First-principles data

the reaction Al(CH3)2Cl2* → Al(CH3)2Cl* + Cl* on Al/Cu-terminated η2-CuAl(001) (axes b < c < a) by r2SCAN+rVV10//rev-vdW-DF2 (remark: the same calculation in rev-vdW-DF2 missed its lab check; no saddle, as the path falls straight to the products; the top lies below the separated reactants or products) -> peak energy of the proposed reaction pathway with respect to the adsorbed reactant -0.10 eV
o-hafnium oxide (Pca21, #29), H_i–Ti_Hf center, charge -2, spin 1/2, about C1 symmetry, nucleus: O with 2 Hf at 2.05 to 2.07 Å, 1 Ti at 2.08 Å and 1 H at 2.34 Å, 2.08 Å from the atom with the most spin by PBEsol on HSE06 geometries (remark: the electron may be partly the host's own) -> isotropic hyperfine parameter a for ¹⁷O 2.90 MHz, axial component of the ¹⁷O hyperfine tensor, (A∥ − A_iso)/2 -1.05 MHz, ¹⁷O quadrupolar coupling constant CQ 1.27 MHz, atomic spin population (Voronoi partitioning) -0.001 electrons
platinum silicide (Pnma, #62), free-standing wire, 1.35 nm across and running along [010],, 34 atoms per unit cell, composition Pt17Si17 by PBEsol on rescaled r2SCAN geometries -> density of states at the Fermi level 0.502 states/(eV atom)
beta-silicon nitride (P63/m, #176), point defect Hg_Si, charge +1, spin 3/2, about C1 symmetry, nucleus: Si with 4 N at 1.71 to 1.74 Å, 1.74 Å from the atom with the most spin, the lower in isotropic coupling's size of 2 such by PBEsol on HSE06 geometries (remark: the ground state is unsure; the isotropic part lacks core polarization) -> isotropic hyperfine interaction with the ²⁹Si nucleus 7.02 MHz, A_dip(²⁹Si) (A∥ = A_iso + 2A_dip) -0.22 MHz
reaction Ti(N(CH3)2)3Cp(g) + [AlCl3]2(g) + 3 H2(g) → TiAl(s) + AlCp(g) + 3/2 HN(CH3)2(g) + 3/2 CH3NCH2(g) + 6 HCl(g) by rev-vdW-DF2 (remark: this method missed its lab check, putting depositions too far uphill) -> ΔE_elec of reaction 11.30 eV, Gibbs free energy change at 200 °C for gaseous reactants and products each at 1 bar 7.37 eV, Gibbs free energy change at 300 °C for gaseous reactants and products each at 1 bar 6.59 eV, Gibbs free energy change at 400 °C for gaseous reactants and products each at 1 bar 5.83 eV
1L AlTe (GaSe type) on polar 1L In2S3 (α-In2Se3 type), 1×1/1×1 supercell, strain on the polar layer, polarization pointing toward GaSe-type AlTe, which sits on the polar layer's fourfold-coordinated side by r2SCAN+rVV10 (remark: not checked against measurements) -> layer-layer binding energy 14.95 meV Å⁻², interlayer distance between facing atomic planes 3.200 angstrom, V(top vacuum) − V(bottom vacuum) 1.670 V, electron transfer from the polar layer to GaSe-type AlTe -4.19 ×10¹² cm⁻²
reaction Ni(CH2CHCH2)(Cp)* → Ni(cyclo[CCHCHCHCH])(CH2CHCH2)* + H* on Al/Ni-terminated NiAl(110) precovered with 10.7 H per nm², surface cell area 0.94 nm² by rev-vdW-DF2 (remark: this method missed its lab check on clean surfaces' barriers) -> activation energy (Ea) relative to the adsorbed reactant state 1.12 eV, transition-state energy relative to the gas-phase reactant 0.57 eV, ΔΔE_TS (covered − clean, each vs. gas phase) 0.38 eV
the third intermediate in the aqueous cleavage of the Si-O bond of Si(OH)3-OSi(CH3)3 (a cluster model of a silylated oxide or low-k film) by HF with H3O⁺, 3 further explicit waters, etchant at 1 mol/L, its parts already together, associative path; at this point: adduct by ωB97M-V/SMD//B3LYP-D4 -> Wiberg bond index of the Si–O bond to the leaving group 0.40, central Si atomic charge (IAO) 1.93 e, IAO charge q(O) of the leaving atom -0.81 e, Si–F Wiberg index for the newly created bond 0.52
InGaZnO4 (P2/m), W on In's site next to a vacancy of In, Ga and Zn ordered in rows, charge -1, spin 1/2, on the In site with 6 O at a mean 2.19 Å and the In site with 6 O at a mean 2.19 Å, about C1 symmetry, nucleus: O with 1 W at 1.92 Å, 1 Ga at 1.96 Å and 1 In at 2.23 Å, 1.92 Å from the atom with the most spin by r2SCAN on HSE06 geometries (remark: sensitive to the k-mesh; in a test radical the isotropic part was over 25% off the all-electron value) -> isotropic hyperfine parameter a for ¹⁷O -4.64 MHz, axial component of the ¹⁷O hyperfine tensor, (A∥ − A_iso)/2 -6.22 MHz
the aqueous conversion of [Ta(C6H5O)(OH)5]⁻ (octahedral, singlet, ligand bound by 1 phenolic O) to [TaO(C6H5O)(OH)3]⁻ (square pyramidal, singlet, ligand bound by 1 phenolic O), balanced by liquid water; ligand, in any protonation state: phenolate by ωB97M-V/SMD//B3LYP-D4 with no outer waters (remark: not checked against measurements) -> standard Gibbs free energy change at 25 °C 4.0 kJ mol⁻¹
F/W(110) with 14.2 F per nm² added to the bare surface, one impact of a neutral 25 eV Ar atom, incident along the normal, on a line that passes 1.68 Å from F 1.6 Å above the top and 1.37 Å from F 1.3 Å above the top, slab at 0 K, at the moment of the greatest force on the projectile by r2SCAN+rVV10 on r2SCAN geometries (remark: not checked against measurements; one trajectory, not a mean) -> potential energy relative to the slab at rest and the projectile at infinity 14.65 eV
gaseous AlMe(vinyl), name: methyl(vinyl)aluminium by G0W0@ωB97X-D3(BJ)//ωB97X-D3(BJ) (remark: not checked against measurements) -> binding energy of occupied level 7 counted down from the HOMO, degenerate levels counted once 14.1 eV, binding energy of occupied level 8 counted down from the HOMO, degenerate levels counted once 15.8 eV, binding energy of occupied level 9 counted down from the HOMO, degenerate levels counted once 18.8 eV, binding energy of occupied level 10 counted down from the HOMO, degenerate levels counted once 22.0 eV, binding energy of occupied level 11 counted down from the HOMO, degenerate levels counted once 24.0 eV
hydroxylated anatase TiO2(001), with 4.7 terminal OH per nm², surface Ti atom (bonded to 6 O; 1.4 Å below the adsorbate-free surface's top heavy atom) beside the adsorbed product of the step O-Ti(OEt)3* + H2O → O-Ti(OH)(OEt)2* + EtOH (earlier: Ti(OEt)4 monomer binds at O-H and loses OEt as EtOH), coverage 0.78 per nm² by HSE06 ΔSCF on r2SCAN+rVV10 geometries (remark: its lab check passed, but had no case like this; the real surface's full reconstruction is left out; the product may have lower forms; less sure for a transition metal in a compound) -> ΔBE(Ti 2p3/2) vs. the substrate peak -0.49 eV
gallium nitride, N_i–Ge_Ga center, net spin moment: 2 μB for charge +2, 1 μB for charge +1 by DD-r2SCAN + one-dimensional multiphonon theory with HSE06 coupling (remark: the pair isn't bound at some charges; such values missed their lab check badly, and real capture can be far faster) -> direct nonradiative multiphonon hole capture cross section at T = 300 K, initial charge state +1 4.7e-20 cm²
PtAl2 (Fm-3m), fluorite-type structure, under a constant hydrostatic tension of 2 GPa, in shear on (001) along [110], other stresses relaxed, stress and strain counted from the hydrostatic state by r2SCAN meta-GGA (remark: past the first instability in r2SCAN) -> τ_true at shear strain γ = 35% 13.5 GPa, τ_true at shear strain γ = 38.5% 15.4 GPa, τ_true at shear strain γ = 42% 16.8 GPa, τ_true at shear strain γ = 43.8% 16.8 GPa, τ_true at shear strain γ = 45.5% 16.0 GPa
cubic ceria, point defect Cd_Ce by HSE06 hybrid DFT -> emission FWHM at 300 K for electron capture in charge state +1 0.78 eV
orthorhombic antipolar HfO2 (space group No. 61, Pbca) containing magnesium on 3.12% and molybdenum on 3.12% of its cation sites, σ = 0, single SQS configuration, Hf30MgMoO64 by HSE06 on r2SCAN+rVV10 geometries (remark: not checked against measurements) -> total energy relative to the ferroelectric orthorhombic phase (Pca21) -11.7 meV per formula unit
Pt(111)/w-Al0.67Sc0.33N(0001)/Pt(111) capacitor in short circuit, 8-cation-plane film, zigzag-chain ordered alloy, fcc Pt electrodes strained in-plane to match the film, sharp interfaces, single domain, W monolayer in place of the interfacial Pt plane of the top electrode, P directed toward the top interface by LDA on r2SCAN+rVV10 geometries (remark: not checked against measurements; an electrode reconstructed) -> ΔSBH_n (top interface, relative to unmodified) -0.62 eV
titanium trialuminide (I4/mmm, #139), (001) surface, tI8 D0_22, 17.1 Å non-symmetric slab relaxed in 1×1, planes at the cut 2.14 Å apart, Al top layer on one side and Ti,Al on the other, mixed side, Al at z = −2.11 Å from the topmost atom by r2SCAN meta-GGA (remark: r2SCAN probably overstates the clean faces' magnetism) -> outward relaxation relative to the bulk-terminated position -0.01 angstrom, displacement parallel to the surface from the ideal bulk site 0.00 angstrom, partial charge from Bader analysis -0.31 e, closest Al–Al separation 2.702 angstrom, on-site magnetic moment m 0.01 μB
reaction MoH2Cp2* + H* → MoH2(Cp)* + CpH* on Mo(111) by rev-vdW-DF2 (remark: this method puts whole depositions too far uphill; an adsorbate's ring lies on the surface, and has nearly left its metal) -> reaction energy with each species adsorbed separately 0.15 eV
Zn4SeS3 (P-43m, #215), point defect Pd_i, chemically ordered alloy by G0W0 from r2SCAN + r2SCAN relaxation energies (remark: a lower state may be missing; less sure for a partly filled d or f shell; the host's gap may be too narrow; not converged with the cell's size; not checked against measurements) -> ε(0/+) − Ev 1.12 eV
HfZrO4 (Pc), Sc on Hf's site next to W on Hf's site, polar orthorhombic phase, Hf and Zr in alternate (001) planes, charge 0, spin 1/2, about C1 symmetry, nucleus: Zr with 7 O at 2.03 to 2.27 Å, 3.41 Å from the atom with the most spin by PBEsol on HSE06 geometries (remark: hardly checked against measurements for such a metal; the isotropic part lacks core polarization) -> anisotropic component (A∥ − A_iso)/2 of the ⁹¹Zr hyperfine tensor -0.86 MHz
amorphous In-Zn oxide (In:Zn = 1:2), O atom (bonded to 4 Zn; 3.61 Å from the defect) at interstitial H (charge -1; as H on metal; nearest metals Zn at 1.7 Å, Zn at 2.0 Å, In at 2.0 Å, In at 2.8 Å and Zn at 3.3 Å) by r2SCAN meta-GGA (remark: such values missed their lab check; a learned potential made the glass; it may ionize in a larger cell; usually not the lowest form at this charge) -> C_Q(¹⁷O) 2.89 MHz, EFG asymmetry parameter η 0.86
MgZnSe2 (P-4m2), interstitial H, an ordered alloy by r2SCAN+rVV10 with HSE06 band edges (remark: a lower state may be missing) -> maximum stable charge state 1 e, lowest value of q among the stable charge states -1 e